Computed values

When the 197Au Mössbauer spectrum of Cs3K2AuSb2 (R-3m) is calculated with r2SCAN+rVV10, the Au quadrupole splitting is -5.61 mm/s, the Au-site V_zz is -52.9 ×10²¹ V/m² and the asymmetry parameter of the electric field gradient at Au is 0.00.